First-principles data

rev-vdW-DF2 on r²SCAN+rVV10 geometries run on densified amorphous SiO2 network, one H2O molecule, diffusion bottleneck of a single cell, in an Si7O7 ring, centered 2.16 Å from the closest atom of the guest-free glass, closest contact d(H–O) = 1.87 Å (remark: not checked against measurements; the glass is a bond-switching model; a lower path may be missing) finished: activation energy of permeability (peak of the lowest-barrier path across the glass, gas-phase reference) = 0.72 eV, activation energy for diffusion, from the most stable site to the top of the easiest path through the glass = 1.03 eV